compound, symmetry, case, theory, "mean distance from B to 3 Ge neighbours (for the defect's B, 64-site cell, one k-point) [Å]"
diamond-cubic Ge, Fd-3m, "substitutional B dopant paired with a substitutional As dopant, at the measured lattice, charge 0, C3v symmetry", HSE, 2.155